Relaxed structures from a DFT study of Ca on Ga's site next to Ge on Ga's site in GaN (P63mc)

They can include metastable forms, forms that only their symmetry keeps from distorting, and reference structures, such as a clean host or a free molecule. Many lattices were held, and may come from another functional. Learned potentials proposed many of the starting structures, and made any amorphous part.

A supercell with the defect (1 Ca, 76 Ga, 1 Ge and 78 N atoms), relaxed in r2SCAN:
156
Lattice="11.1438 -2.7574 5.1846 -1.592 -8.2721 10.3692 6.3679 -5.5148 -10.3692" pbc="T T T"
N 7.966 -6.432 -8.422
Ga 6.367 -7.356 -7.778
N 12.487 -7.49 -5.988
N 6.351 -7.36 -5.825
N 9.491 -7.359 -5.829
N 4.798 -4.607 -5.778
Ga 6.365 -9.194 -5.184
Ga 4.769 -6.44 -5.172
Ga 7.926 -6.431 -5.181
Ga 11.076 -6.442 -5.201
N 12.731 -9.179 -3.251
N 6.368 -9.193 -3.231
N 9.549 -9.191 -3.236
N 15.926 -9.192 -3.23
N 4.776 -6.44 -3.223
N 7.955 -6.434 -3.23
N 11.147 -6.442 -3.25
N 3.182 -3.679 -3.236
N 6.374 -3.672 -3.218
N 14.329 -6.433 -2.983
Ga 4.773 -10.112 -2.591
Ga 7.958 -10.111 -2.593
Ga 11.144 -10.105 -2.599
Ga 14.327 -10.095 -2.601
Ga 6.366 -7.357 -2.588
Ga 9.55 -7.353 -2.597
Ga 4.773 -4.595 -2.603
Ga 7.963 -4.598 -2.596
Ga 12.733 -7.352 -2.544
Ga 15.928 -7.355 -2.549
N 6.429 -12.867 -0.639
N 4.779 -10.112 -0.637
N 7.966 -10.107 -0.639
N 11.143 -10.107 -0.648
N 14.319 -10.103 -0.646
N 6.374 -7.354 -0.636
N 12.711 -7.368 -0.594
N 3.216 -7.307 -0.635
N 9.55 -7.348 -0.643
N 4.788 -4.581 -0.642
N 7.962 -4.598 -0.643
N 11.149 -4.601 -0.647
N 3.192 -1.842 -0.642
Ga 4.824 -11.966 -0.004
Ga 7.987 -11.944 0.001
Ga 11.147 -11.94 -0.013
Ga 14.338 -11.941 -0.014
Ga 6.368 -9.195 0.002
Ga 9.554 -9.185 -0.002
Ga 12.73 -9.199 0.018
Ga 3.196 -9.145 -0.003
Ga 4.794 -6.416 -0.001
Ga 7.96 -6.436 -0.002
Ga 11.136 -6.434 0.015
Ga 14.326 -6.435 -0.023
Ga 3.187 -3.679 -0.008
Ga 6.376 -3.673 -0.039
Ga 9.558 -3.687 -0.015
Ga 1.598 -0.918 -0.01
N 9.578 -14.726 1.936
N 14.338 -11.951 1.927
N 11.124 -11.933 1.927
N 3.183 -3.678 1.949
N 9.553 -3.7 1.926
N 6.363 -3.639 1.937
N 4.783 -11.951 1.958
N 7.969 -11.957 1.956
N 3.187 -9.187 1.957
N 6.369 -9.194 1.955
N 9.544 -9.182 1.95
N 12.735 -9.203 1.966
N 1.594 -6.436 1.951
N 4.784 -6.426 1.953
N 7.949 -6.423 1.952
N 11.139 -6.439 1.963
Ga 6.369 -12.866 2.597
Ga 9.56 -12.851 2.596
Ga 12.726 -12.799 2.589
Ga 4.771 -10.113 2.593
Ga 7.96 -10.11 2.593
Ga 11.134 -10.099 2.602
Ga 14.33 -10.115 2.603
Ga 3.185 -7.355 2.593
Ga 6.367 -7.357 2.595
Ga 12.738 -7.358 2.589
Ga 9.545 -7.347 2.598
Ga 1.586 -4.603 2.593
Ga 4.755 -4.604 2.6
Ga 7.976 -4.595 2.595
Ga 11.147 -4.604 2.603
Ga 3.162 -1.85 2.597
Ge 6.313 -1.867 2.568
N 14.556 -15.755 4.464
N 9.557 -12.869 4.544
N 12.737 -12.604 4.464
N 7.955 -10.11 4.546
N 11.112 -10.055 4.549
N 3.176 -7.363 4.547
N 6.366 -7.355 4.548
N 12.748 -7.36 4.543
N 9.539 -7.338 4.549
N 1.583 -4.603 4.543
N 4.743 -4.64 4.543
N 7.957 -4.584 4.542
N 11.177 -4.643 4.549
N 6.37 -12.866 4.551
N 1.587 -10.087 4.592
N 4.773 -10.11 4.552
Ca 12.729 -14.71 5.159
Ga 4.783 -11.946 5.198
Ga 7.961 -11.947 5.186
Ga 11.141 -11.893 5.182
Ga 3.183 -9.192 5.199
Ga 6.365 -9.193 5.185
Ga 9.531 -9.17 5.192
Ga 12.74 -9.193 5.179
Ga 4.763 -6.46 5.19
Ga 11.156 -6.458 5.185
Ga 1.586 -6.439 5.183
Ga 7.951 -6.425 5.187
Ga 3.17 -3.684 5.182
Ga 6.326 -3.72 5.168
Ga 9.599 -3.705 5.182
N 7.963 -11.948 7.141
N 11.146 -11.944 7.139
N 6.37 -9.189 7.14
N 9.545 -9.186 7.145
N 1.592 -6.433 7.134
N 4.778 -6.435 7.143
N 7.954 -6.426 7.139
N 11.147 -6.438 7.137
N 3.187 -9.19 7.152
Ga 9.561 -12.873 7.767
Ga 12.738 -12.858 7.821
Ga 1.588 -10.114 7.768
Ga 4.781 -10.106 7.774
Ga 7.959 -10.109 7.781
Ga 11.142 -10.109 7.774
Ga 6.37 -7.353 7.782
Ga 0.001 -7.348 7.782
Ga 3.182 -7.348 7.774
Ga 9.55 -7.345 7.772
N 4.786 -10.103 9.733
N 7.953 -10.108 9.743
N 11.139 -10.11 9.726
N 3.2 -7.352 9.726
N 6.374 -7.358 9.742
N 9.553 -7.349 9.719
Ga 3.183 -9.188 10.329
Ga 11.136 -11.943 10.383
Ga 6.368 -9.19 10.379
Ga 9.556 -9.183 10.356
N 11.135 -11.944 12.334
N 9.555 -9.181 12.297
N 6.304 -9.226 12.388
Ga 8.013 -10.15 12.958

A supercell with the defect (1 Ca, 154 Ga, 1 Ge and 156 N atoms), relaxed in r2SCAN:
312
Lattice="-12.7358 0 10.3692 0 16.5443 0 -14.3277 8.2721 -5.1846" pbc="T T T"
N -9.527 7.333 -3.249
N -12.731 7.355 -3.237
N -14.327 10.109 -3.232
N -11.141 10.1 -3.232
N -15.919 12.866 -3.233
N -12.734 12.865 -3.231
N -9.556 12.871 -3.235
N -14.322 15.626 -3.228
N -11.142 15.627 -3.233
N -15.917 18.382 -3.23
N -12.733 18.382 -3.232
N -9.546 18.386 -3.236
N -14.326 21.141 -3.232
N -11.144 21.139 -3.234
N -15.917 23.897 -3.231
Ga -11.166 6.421 -2.585
Ge -8.016 6.403 -2.617
Ga -15.918 9.189 -2.59
Ga -12.739 9.192 -2.59
Ga -9.544 9.21 -2.588
Ga -17.51 11.945 -2.591
Ga -14.328 11.949 -2.593
Ga -11.142 11.948 -2.592
Ga -7.964 11.958 -2.588
Ga -15.917 14.705 -2.591
Ga -12.734 14.705 -2.591
Ga -9.553 14.706 -2.592
Ga -14.327 17.461 -2.591
Ga -11.143 17.46 -2.593
Ga -7.959 17.458 -2.59
Ga -15.92 20.218 -2.592
Ga -12.743 20.215 -2.591
Ga -9.572 20.207 -2.584
Ga -17.511 22.978 -2.591
Ga -14.329 22.976 -2.592
N -8.212 6.291 -0.804
N -4.551 6.304 -0.72
N -6.369 9.454 -0.719
N -3.154 3.628 -0.64
N -6.37 3.681 -0.643
N -14.346 6.433 -0.641
N -11.205 6.429 -0.643
N -19.105 9.193 -0.638
N -15.92 9.191 -0.637
N -12.739 9.194 -0.639
N -9.55 9.191 -0.642
N -3.183 9.191 -0.637
N -17.511 11.945 -0.637
N -14.331 11.949 -0.64
N -11.149 11.951 -0.639
N -7.99 12.003 -0.64
N -4.75 11.999 -0.64
N -19.082 14.694 -0.596
N -15.916 14.706 -0.637
N -12.737 14.703 -0.638
N -9.56 14.722 -0.64
N -6.368 14.713 -0.639
N -3.178 14.722 -0.64
N -17.514 17.463 -0.636
N -14.331 17.463 -0.638
N -11.156 17.455 -0.641
N -7.961 17.462 -0.638
N -4.779 17.464 -0.639
N -19.102 20.227 -0.635
N -15.923 20.22 -0.638
N -12.746 20.217 -0.641
N -9.587 20.174 -0.642
N -17.517 22.98 -0.638
Ga -3.174 1.816 0.004
Ga -8.001 4.545 -0.014
Ga -11.158 4.59 0
Ga -4.732 4.567 -0.002
Ga -1.588 4.594 -0.006
Ga -9.619 7.345 -0.016
Ca -6.38 7.347 -0.029
Ga -3.136 7.336 -0.005
Ga -15.93 7.354 0.001
Ga -12.768 7.359 0.004
Ga -17.512 10.112 0
Ga -14.33 10.115 -0.001
Ga -11.146 10.116 0.002
Ga -1.593 10.111 0
Ga -7.964 10.169 0
Ga -4.767 10.16 -0.004
Ga -19.102 12.863 0.01
Ga -15.923 12.869 0
Ga -12.742 12.868 0
Ga -9.569 12.892 0.005
Ga -6.368 12.873 -0.005
Ga -3.171 12.889 0.003
Ga -17.504 15.627 0.012
Ga -14.328 15.624 -0.001
Ga -11.151 15.626 0.002
Ga -7.96 15.624 0
Ga -4.777 15.627 0
Ga -1.587 15.625 0
Ga -19.1 18.39 0.012
Ga -15.923 18.382 -0.001
Ga -12.742 18.38 0
Ga -9.565 18.355 0.006
Ga -6.37 18.382 0.001
Ga -17.511 21.144 0
Ga -14.334 21.139 -0.001
Ga -19.106 23.9 -0.002
N -7.965 4.603 1.937
N -9.55 7.346 1.935
N -20.696 15.624 1.948
N -6.369 1.842 1.953
N -3.182 1.832 1.957
N -11.145 4.594 1.951
N -4.772 4.593 1.956
N -19.101 7.354 1.954
N -15.921 7.351 1.956
N -12.739 7.354 1.955
N -3.178 7.351 1.956
N -20.693 10.109 1.954
N -17.512 10.109 1.955
N -14.326 10.111 1.951
N -11.142 10.108 1.952
N -7.96 10.116 1.957
N -4.773 10.115 1.957
N -22.289 12.862 1.963
N -19.103 12.863 1.961
N -15.919 12.867 1.954
N -12.735 12.867 1.954
N -9.555 12.871 1.957
N -6.367 12.868 1.953
N -3.18 12.871 1.957
N -17.507 15.627 1.964
N -14.327 15.624 1.954
N -11.144 15.625 1.955
N -7.96 15.625 1.954
N -4.776 15.626 1.954
N -22.292 18.384 1.963
N -19.098 18.383 1.964
N -15.918 18.381 1.953
N -12.735 18.382 1.954
N -9.552 18.379 1.956
N -20.695 21.141 1.956
N -17.51 21.142 1.957
N -14.327 21.14 1.951
N -22.287 23.896 1.955
N -6.367 7.352 2.198
Ga -4.777 0.919 2.592
Ga -9.552 3.675 2.59
Ga -6.367 3.685 2.588
Ga -17.511 6.434 2.596
Ga -14.326 6.431 2.592
Ga -11.144 6.432 2.591
Ga -7.964 6.434 2.639
Ga -4.767 6.431 2.633
Ga -22.288 9.193 2.583
Ga -19.102 9.189 2.594
Ga -15.917 9.191 2.587
Ga -12.735 9.191 2.594
Ga -9.546 9.187 2.586
Ga -6.365 9.198 2.634
Ga -3.186 9.187 2.591
Ga -23.881 11.947 2.595
Ga -20.694 11.949 2.594
Ga -17.51 11.948 2.592
Ga -14.326 11.948 2.593
Ga -11.143 11.946 2.594
Ga -7.959 11.95 2.594
Ga -4.773 11.948 2.594
Ga -22.284 14.706 2.588
Ga -19.106 14.706 2.588
Ga -15.918 14.704 2.595
Ga -12.736 14.704 2.593
Ga -9.552 14.706 2.595
Ga -6.367 14.704 2.592
Ga -23.881 17.462 2.597
Ga -20.694 17.458 2.587
Ga -17.507 17.462 2.597
Ga -14.326 17.461 2.592
Ga -11.144 17.461 2.595
Ga -7.957 17.462 2.594
Ga -22.289 20.218 2.588
Ga -19.101 20.218 2.587
Ga -15.916 20.217 2.589
Ga -12.737 20.219 2.594
Ga -20.691 22.979 2.583
N -12.736 3.678 4.546
N -9.555 3.674 4.542
N -6.372 3.679 4.545
N -20.692 6.439 4.545
N -14.328 6.432 4.542
N -11.148 6.436 4.543
N -25.469 9.192 4.545
N -22.29 9.194 4.538
N -15.916 9.195 4.534
N -12.736 9.193 4.545
N -9.553 9.189 4.543
N -23.879 11.948 4.547
N -14.328 11.949 4.545
N -11.145 11.949 4.547
N -20.696 11.954 4.543
N -17.512 11.953 4.543
N -7.963 11.954 4.549
N -25.455 14.706 4.547
N -22.284 14.707 4.544
N -19.103 14.708 4.546
N -15.919 14.707 4.547
N -12.736 14.706 4.546
N -9.553 14.709 4.548
N -6.369 14.707 4.547
N -23.879 17.466 4.549
N -20.696 17.464 4.544
N -17.511 17.466 4.55
N -14.328 17.464 4.545
N -11.146 17.464 4.547
N -7.96 17.464 4.548
N -25.468 20.222 4.545
N -22.287 20.223 4.546
N -19.104 20.22 4.541
N -15.916 20.219 4.539
N -23.88 22.979 4.545
N -17.519 6.438 4.558
N -7.986 6.421 4.588
N -19.103 9.187 4.557
N -6.369 9.218 4.589
Ga -22.292 7.36 5.146
Ga -20.693 21.139 5.146
Ga -9.554 1.84 5.183
Ga -6.368 1.842 5.181
Ga -17.507 4.588 5.171
Ga -14.328 4.596 5.186
Ga -11.144 4.599 5.184
Ga -7.966 4.589 5.198
Ga -19.107 7.355 5.193
Ga -15.914 7.361 5.172
Ga -12.738 7.355 5.183
Ga -9.562 7.356 5.199
Ga -6.368 7.354 5.161
Ga -23.881 10.115 5.183
Ga -20.7 10.12 5.17
Ga -17.501 10.118 5.174
Ga -14.327 10.112 5.185
Ga -11.142 10.11 5.183
Ga -7.967 10.116 5.194
Ga -25.471 12.87 5.185
Ga -22.289 12.872 5.182
Ga -19.104 12.871 5.185
Ga -15.92 12.87 5.185
Ga -12.738 12.868 5.184
Ga -9.554 12.871 5.183
Ga -6.369 12.868 5.183
Ga -27.039 15.629 5.188
Ga -23.872 15.627 5.184
Ga -20.695 15.625 5.182
Ga -17.511 15.626 5.185
Ga -14.328 15.625 5.184
Ga -11.145 15.628 5.185
Ga -7.961 15.626 5.183
Ga -25.471 18.385 5.185
Ga -22.287 18.381 5.179
Ga -19.105 18.38 5.181
Ga -15.919 18.382 5.185
Ga -12.738 18.384 5.185
Ga -23.88 21.141 5.18
Ga -25.476 23.901 5.179
N -12.736 1.839 7.138
N -9.553 1.838 7.136
N -17.511 4.571 7.111
N -14.331 4.596 7.138
N -11.144 4.596 7.137
N -15.916 7.362 7.112
N -12.735 7.354 7.134
N -9.556 7.355 7.148
N -20.715 10.123 7.111
N -17.501 10.108 7.114
N -14.328 10.11 7.138
N -11.143 10.11 7.137
N -19.103 12.864 7.138
N -15.918 12.868 7.136
N -12.735 12.867 7.138
N -9.553 12.867 7.138
N -20.695 15.625 7.137
N -17.514 15.626 7.138
N -14.327 15.623 7.137
N -11.144 15.625 7.139
N -19.111 18.39 7.137
N -15.919 18.376 7.135
N -20.702 21.175 7.121
N -19.169 7.317 7.202
Ga -11.144 0.919 7.776
Ga -15.914 3.666 7.782
Ga -12.736 3.677 7.778
Ga -17.458 6.391 7.774
Ga -14.324 6.435 7.78
Ga -11.145 6.433 7.78
Ga -15.92 9.188 7.78
Ga -12.735 9.19 7.777
Ga -19.112 9.259 7.777
Ga -17.507 11.948 7.782
Ga -14.327 11.947 7.778
Ga -11.145 11.946 7.775
Ga -19.103 14.703 7.779
Ga -15.92 14.705 7.777
Ga -12.737 14.704 7.777
Ga -9.554 14.703 7.771
Ga -17.511 17.463 7.778
Ga -14.326 17.459 7.777
Ga -19.087 20.217 7.78
N -12.728 3.673 9.73
N -14.27 6.432 9.728
N -12.731 9.195 9.73
N -14.323 11.951 9.731
N -12.732 14.704 9.73
N -14.316 17.453 9.729
Ga -12.735 1.839 10.367
Ga -12.734 12.866 10.367

A supercell with the defect (1 Ca, 155 Ga and 156 N atoms, charge -1), relaxed in r2SCAN:
312
Lattice="-12.7358 0 10.3692 0 16.5443 0 -14.3277 8.2721 -5.1846" pbc="T T T"
Ga -14.311 10.137 -5.18
Ga -14.317 15.601 -5.182
N -12.734 7.353 -3.23
N -9.551 7.353 -3.231
N -14.323 10.115 -3.226
N -11.143 10.109 -3.231
N -15.92 12.866 -3.231
N -12.735 12.867 -3.23
N -9.557 12.868 -3.235
N -14.326 15.618 -3.228
N -11.144 15.624 -3.231
N -15.916 18.378 -3.229
N -12.735 18.381 -3.233
N -9.552 18.382 -3.231
N -14.322 21.137 -3.229
N -11.138 21.141 -3.227
N -15.917 23.902 -3.228
Ga -11.143 6.433 -2.591
Ga -7.958 6.431 -2.592
Ga -15.917 9.189 -2.592
Ga -12.735 9.189 -2.591
Ga -9.55 9.19 -2.592
Ga -14.327 11.949 -2.59
Ga -11.144 11.947 -2.591
Ga -7.961 11.95 -2.589
Ga -15.921 14.705 -2.593
Ga -12.735 14.704 -2.59
Ga -9.551 14.704 -2.593
Ga -14.328 17.461 -2.593
Ga -11.144 17.462 -2.594
Ga -7.958 17.463 -2.592
Ga -15.917 20.219 -2.558
Ga -12.735 20.22 -2.592
Ga -9.55 20.219 -2.591
Ga -17.512 22.981 -2.558
Ga -14.33 22.973 -2.595
N -5.019 11.811 -0.729
N -3.182 14.985 -0.728
N -6.376 3.695 -0.639
N -3.184 3.683 -0.639
N -14.33 6.433 -0.636
N -11.147 6.434 -0.637
N -7.975 6.422 -0.64
N -4.776 6.431 -0.638
N -6.404 9.138 -0.64
N -19.106 9.198 -0.637
N -15.919 9.196 -0.636
N -12.738 9.191 -0.638
N -9.562 9.188 -0.64
N -3.185 9.192 -0.638
N -17.514 11.95 -0.64
N -11.165 11.948 -0.639
N -8.025 11.947 -0.641
N -14.334 11.95 -0.638
N -19.104 14.706 -0.637
N -15.921 14.706 -0.639
N -12.736 14.706 -0.637
N -9.557 14.711 -0.639
N -6.37 14.708 -0.638
N -17.514 17.465 -0.638
N -14.327 17.459 -0.638
N -11.148 17.465 -0.64
N -7.966 17.468 -0.638
N -4.806 17.52 -0.639
N -19.128 20.209 -0.6
N -15.898 20.209 -0.599
N -12.731 20.221 -0.636
N -9.555 20.218 -0.638
N -17.514 23.005 -0.6
Ca -3.183 12.867 -0.057
Ga -3.183 1.842 -0.006
Ga -11.143 4.597 0
Ga -7.968 4.596 0.001
Ga -4.774 4.597 0
Ga -1.594 4.597 -0.001
Ga -6.38 7.328 0.003
Ga -15.918 7.357 0.009
Ga -12.74 7.353 -0.002
Ga -9.555 7.354 -0.001
Ga -3.185 7.358 -0.001
Ga -17.512 10.112 0
Ga -14.329 10.112 -0.001
Ga -11.146 10.112 -0.001
Ga -7.965 10.109 -0.008
Ga -4.819 10.08 -0.01
Ga -1.551 10.08 -0.009
Ga -6.418 12.85 -0.008
Ga -19.104 12.869 0.001
Ga -15.924 12.869 0
Ga -12.746 12.869 0.001
Ga -9.58 12.873 0.003
Ga -17.511 15.63 -0.001
Ga -14.329 15.625 -0.001
Ga -11.144 15.63 -0.001
Ga -7.959 15.626 -0.002
Ga -4.782 15.677 -0.009
Ga -1.584 15.679 -0.007
Ga -19.11 18.377 0.011
Ga -15.92 18.377 0.009
Ga -12.74 18.384 -0.001
Ga -9.557 18.382 0
Ga -6.384 18.407 0.004
Ga -20.705 21.141 0.01
Ga -17.513 21.141 -0.026
Ga -14.321 21.14 0.011
Ga -19.11 23.906 0.011
N -17.511 21.139 1.947
N -6.372 1.843 1.958
N -3.183 1.837 1.952
N -11.143 4.595 1.954
N -7.961 4.594 1.955
N -4.775 4.594 1.954
N -6.369 7.346 1.957
N -19.107 7.355 1.963
N -15.914 7.353 1.961
N -12.734 7.352 1.953
N -9.551 7.352 1.954
N -3.184 7.352 1.954
N -20.696 10.111 1.951
N -17.512 10.111 1.954
N -14.326 10.112 1.953
N -11.143 10.109 1.951
N -7.962 10.109 1.951
N -4.782 10.106 1.954
N -22.288 12.867 1.953
N -19.101 12.866 1.954
N -15.919 12.867 1.952
N -12.737 12.866 1.954
N -9.557 12.869 1.955
N -6.376 12.866 1.955
N -20.697 15.624 1.95
N -17.509 15.623 1.953
N -14.329 15.624 1.953
N -11.143 15.626 1.951
N -7.961 15.625 1.953
N -4.778 15.63 1.955
N -22.287 18.382 1.954
N -19.104 18.377 1.963
N -15.919 18.377 1.961
N -12.735 18.382 1.953
N -9.552 18.382 1.954
N -20.698 21.143 1.962
N -14.323 21.141 1.964
N -22.286 23.898 1.953
N -3.186 12.867 2.186
Ga -4.777 0.918 2.592
Ga -9.552 3.674 2.593
Ga -6.368 3.677 2.595
Ga -3.183 3.672 2.591
Ga -17.51 6.429 2.588
Ga -14.324 6.434 2.597
Ga -11.142 6.432 2.592
Ga -7.959 6.431 2.594
Ga -4.774 6.432 2.593
Ga -22.286 9.189 2.592
Ga -19.105 9.191 2.593
Ga -15.919 9.189 2.589
Ga -12.734 9.19 2.59
Ga -9.551 9.19 2.591
Ga -6.368 9.189 2.592
Ga -3.185 9.196 2.587
Ga -23.879 11.946 2.593
Ga -20.695 11.946 2.59
Ga -17.507 11.948 2.598
Ga -14.328 11.949 2.597
Ga -11.143 11.946 2.591
Ga -7.961 11.947 2.592
Ga -4.782 11.945 2.626
Ga -22.287 14.705 2.593
Ga -19.104 14.706 2.587
Ga -15.919 14.701 2.597
Ga -12.734 14.706 2.587
Ga -9.551 14.705 2.593
Ga -6.363 14.702 2.589
Ga -20.696 17.461 2.595
Ga -17.51 17.461 2.595
Ga -14.326 17.462 2.592
Ga -11.143 17.462 2.592
Ga -7.959 17.461 2.593
Ga -22.285 20.219 2.594
Ga -19.1 20.221 2.588
Ga -15.922 20.22 2.588
Ga -12.735 20.219 2.595
Ga -23.878 22.976 2.593
Ga -20.696 22.978 2.597
N -12.734 3.678 4.547
N -9.553 3.677 4.546
N -6.369 3.68 4.547
N -20.695 6.436 4.549
N -17.512 6.435 4.544
N -14.327 6.435 4.549
N -11.144 6.435 4.545
N -7.963 6.433 4.546
N -25.466 9.196 4.547
N -22.284 9.193 4.545
N -19.106 9.192 4.541
N -15.919 9.188 4.535
N -12.731 9.19 4.54
N -9.554 9.191 4.545
N -6.373 9.187 4.547
N -23.877 11.946 4.545
N -20.699 11.948 4.539
N -11.142 11.947 4.54
N -7.966 11.949 4.546
N -25.458 14.696 4.545
N -22.285 14.705 4.545
N -19.106 14.711 4.533
N -12.73 14.71 4.533
N -9.553 14.708 4.545
N -6.369 14.707 4.547
N -23.871 17.46 4.545
N -20.695 17.462 4.547
N -17.511 17.469 4.543
N -14.327 17.469 4.541
N -11.144 17.465 4.545
N -7.962 17.464 4.546
N -25.406 20.218 4.544
N -22.268 20.219 4.546
N -19.098 20.222 4.544
N -15.919 20.222 4.545
N -23.874 22.982 4.546
N -17.508 11.952 4.551
N -14.331 11.951 4.55
N -15.919 14.704 4.551
Ga -9.553 1.839 5.186
Ga -6.37 1.84 5.183
Ga -17.509 4.598 5.184
Ga -14.329 4.596 5.185
Ga -11.144 4.598 5.186
Ga -7.962 4.596 5.185
Ga -22.287 7.356 5.185
Ga -19.104 7.355 5.184
Ga -15.921 7.355 5.185
Ga -12.737 7.354 5.186
Ga -9.553 7.355 5.185
Ga -6.37 7.353 5.182
Ga -23.875 10.111 5.185
Ga -20.693 10.112 5.185
Ga -17.509 10.106 5.175
Ga -14.327 10.105 5.174
Ga -11.144 10.114 5.186
Ga -7.962 10.112 5.184
Ga -25.463 12.87 5.186
Ga -22.288 12.868 5.184
Ga -19.11 12.874 5.173
Ga -15.919 12.869 5.216
Ga -12.731 12.874 5.173
Ga -9.553 12.87 5.184
Ga -23.876 15.626 5.185
Ga -20.694 15.625 5.186
Ga -17.516 15.631 5.176
Ga -14.32 15.63 5.173
Ga -11.143 15.627 5.186
Ga -7.96 15.625 5.184
Ga -25.468 18.381 5.178
Ga -22.287 18.383 5.185
Ga -19.105 18.385 5.184
Ga -15.92 18.384 5.186
Ga -12.736 18.384 5.186
Ga -27.014 21.12 5.175
Ga -23.852 21.144 5.188
Ga -20.687 21.141 5.184
Ga -25.473 23.898 5.184
N -12.73 1.843 7.136
N -9.55 1.838 7.138
N -17.511 4.593 7.138
N -14.327 4.594 7.138
N -11.141 4.595 7.137
N -19.104 7.347 7.135
N -15.919 7.348 7.138
N -12.733 7.347 7.136
N -9.551 7.352 7.137
N -20.695 10.11 7.137
N -17.513 10.086 7.112
N -14.326 10.085 7.111
N -11.143 10.11 7.138
N -19.124 12.878 7.11
N -12.713 12.878 7.111
N -9.545 12.868 7.135
N -20.699 15.627 7.138
N -17.532 15.638 7.112
N -14.305 15.638 7.111
N -11.139 15.627 7.138
N -19.107 18.387 7.135
N -15.918 18.38 7.138
N -20.696 21.139 7.137
N -15.919 12.868 7.185
Ga -11.143 0.918 7.779
Ga -15.919 3.672 7.778
Ga -12.734 3.677 7.778
Ga -17.511 6.432 7.777
Ga -14.327 6.432 7.778
Ga -11.143 6.431 7.778
Ga -19.103 9.186 7.781
Ga -15.919 9.191 7.776
Ga -12.735 9.186 7.782
Ga -9.552 9.19 7.778
Ga -17.554 11.922 7.762
Ga -14.282 11.922 7.76
Ga -11.138 11.95 7.78
Ga -19.102 14.704 7.776
Ga -12.736 14.704 7.777
Ga -15.918 14.758 7.763
Ga -17.515 17.465 7.782
Ga -14.321 17.464 7.782
Ga -19.104 20.221 7.778
N -14.085 11.81 9.64
N -14.296 0.977 9.73
N -12.728 3.696 9.73
N -14.329 6.431 9.731
N -12.702 9.138 9.73
N -12.734 14.707 9.732
